Calculated properties

- alpha-gallium mononitride, O_N–Vac_Ga, charge -1, spin 1/2, about C1 symmetry, nucleus: Ga with 4 N at 1.92 to 1.95 Å, 1.93 Å from the atom with the most spin: HSE06 CQ(⁶⁹Ga) -10.4 MHz, electric field gradient asymmetry parameter 0.88, Voronoi atomic spin population ρ -0.002 electrons, net s-electron spin within the atom's projector augmented-wave sphere -0.005 electrons, p-orbital spin population in the atom's PAW sphere -0.011 electrons, d-orbital spin population in the atom's PAW sphere 0.010 electrons